Calculations on the (001) surface of Zn2ZrF8 (space group C2/m) (12.8 Å film) with HSE06 yield an ionization potential of 9.90 eV.
Calculations on hexagonal Zn2Ni6Ge (space group P-62m, #189) with PBEsol+DMFT yield a largest persistent d-electron local moment in the paramagnet of 0.132 μ_B, a largest instantaneous d-electron local moment of 0.977 μ_B and an effective mass enhancement of 1.579.
With r²SCAN, we obtain for the (101) face of tetragonal CuHfGe2 (space group P4/nmm, #129) (film thickness 6.9 Å) a work function of 4.99 eV.
Calculations on a neutral Co vacancy (next to 8 Fe) in FeCo2 (space group P4/mmm) (24-atom cell) with r²SCAN yield a mean outward displacement of first-shell atoms from the defect site of -0.062 Å and a largest displacement magnitude among host-lattice atoms of 0.062 Å.
With r2SCAN+rVV10, we obtain for the (110) face of tetragonal NiRu4Y5 (space group P4/mmm, #123) (film thickness 9.5 Å) (remark: doubtful) a D(E) averaged from about 0.2 eV below to about 0.2 eV above E_F of 0.879 states/eV per atom.
Calculations on the (10-11) face of rhombohedral AuRh2Y4 (space group R-3m, #166) (film thickness 4.1 Å) with PBEsol (remark: doubtful) yield a D(E) averaged from about 0.2 eV below to about 0.2 eV above E_F of 1.056 states/eV per atom.
With r²SCAN, we obtain for a neutral Sb interstitial in Hf2ZrNi4Sb4 (space group I-42m) (33-atom cell) a largest displacement magnitude among host-lattice atoms of 0.209 Å.
With HSEsol, we obtain for orthorhombic TiRb2F5 (space group Immm, #71) a largest atomic spin magnetic moment of 0.780 μ_B.
With GAM, we obtain for the (11-20) face of hexagonal CuNiSrSi (space group P-6m2, #187) (film thickness 10.1 Å) a work function of 3.20 eV.
Calculations on the (001) face of tetragonal TaZrC2 (space group P4/nmm, #129) (film thickness 9.1 Å) with HISS yield a calculated band gap of 0.00 eV.
Calculations on delafossite InAgO2 (space group R-3m, #166) with GAM yield a compression modulus of 97 GPa.
Calculations on MgWRh2 (space group P4/mmm) with r²SCAN yield an a of 2.872 Å and a length of lattice vector c of 7.158 Å.